Simulation summary

When a (0 1 0) slab of Sc<sub>2</sub>BiSbO<sub>8</sub> in Cmmm, #65 (6.9-Å-thick slab) is calculated with DFT-HSE06, the computed bandgap is 2.7 eV.
We ran r2SCAN+SOC on lanthanum rhodium germanide (La<sub>2</sub>RhGe) in Amm2, #38 and found that its density of states within about 0.4 eV of the Fermi energy is 0.745 states/eV per atom.
When substitutional Sn on the Si site (Sn<sub>Si</sub>) in vanadium rhodium silicide (V<sub>6</sub>RhSi) in Pm-3, #200 (substitution level 1/4) is calculated with DFT-PBEsol, the density of states within about 0.4 eV of the Fermi energy is 1.119 states/eV per atom.
When lithium radium iron fluoride (LiRaFeF<sub>6</sub>) in P312, #149 is calculated with r2SCAN+rVV10, the computed largest spacing between adjacent energy levels near the Fermi level is 2.777 eV and the computed gap between the highest occupied and lowest unoccupied levels is 2.777 eV.
We ran AM05 on Mn substituting for Nb in NbRh in P4/mmm (1 in 16) and found that its density of states within about 0.4 eV of the Fermi energy is 0.791 states/eV per atom.
When the (100) surface of BaSe2S in P-421m (14.1 Å film) is calculated with mTASK, the EA is 3.1 eV.
When BaLa<sub>2</sub>Zn<sub>3</sub> intermetallic in P4/mmm, #123 is calculated with PET-OMAD-S (machine-learned potential) (remark: doubtful: it relaxed to a cell whose proportions differ from the given one's by over 8%), the lowest ω<sub>opt</sub>(Γ) (< 0 if imaginary) is 51.09 cm^-1.
When a neutral Br vacancy (site 2 of 2) in Rb4AuBr3 in Cmmm (32-atom cell, from the pure elements) is calculated with DFT-PBEsol, the ΔE<sub>f</sub> is 3.9 eV.
When a nanosheet of V<sub>2</sub>Sn<sub>2</sub>S<sub>3</sub>Se<sub>5</sub> in Cm, #8 (1 ML) is calculated with HSE06+D3(BJ) (remark: doubtful: this k-mesh is coarse for a metal), the WF is 6.2 eV.
When a (1 1 0) slab of lanthanum gold germanide (La<sub>2</sub>AuGe) in Fm-3m, #225 (7.9-Å-thick slab) is calculated with HISS+SOC, the WF is 3.2 eV.
When a (1 0 0) slab of Hg<sub>5</sub>S<sub>3</sub>Se<sub>2</sub> in C2, #5 (18.9-Å-thick slab) is calculated with DFT-PBEsol, the mean NN distance is 2.497 Å, the height difference between the highest and lowest nuclei in the film is 18.66 Å and the closest atom–atom distance is 2.321 Å.
We ran DFT-PBEsol on a (1 0 1) slab of iridium(IV) oxide (IrO<sub>2</sub>) in P4<sub>2</sub>/mnm, #136 (12.9-Å-thick slab) and found that its WF is 5.3 eV.